We ran DFT (r2SCAN) on Ag5Au6Bi intermetallic (Immm, no. 71) and found that its plasma frequency is 5.36 eV, its root mean square (RMS) electron velocity on the Fermi surface is 8.44 ×10⁵ m/s, its ρ0λ product is 15.4 ×10⁻¹⁶ Ω m², its lowest free-carrier plasma energy is 5.25 eV, its maximum plasma frequency is 5.52 eV and its product of resistivity and electron mean free path along the most favourable axis is 14.6 ×10⁻¹⁶ Ω m². We ran DFT (r2SCAN) on ScPdPtGa intermetallic (F-43m, no. 216) and found that its plasma frequency is 5.99 eV, its root mean square (RMS) electron velocity on the Fermi surface is 6.99 ×10⁵ m/s and its ρ0λ product is 9.75 ×10⁻¹⁶ Ω m². We ran DFT (r2SCAN) on L21 Ir2MnGa and found that its plasma frequency is 4.51 eV, its root mean square (RMS) electron velocity on the Fermi surface is 5.00 ×10⁵ m/s and its ρ0λ product is 12.8 ×10⁻¹⁶ Ω m². When HfTi5C3 (hafnium titanium carbide) (C2/m, no. 12) is calculated with DFT (r2SCAN), the optical reflectivity R at 450 nm is 43 %, the optical reflectivity R at 550 nm is 43 %, the optical reflectivity R at 633 nm is 41 % and the optical reflectivity R at 650 nm is 41 %.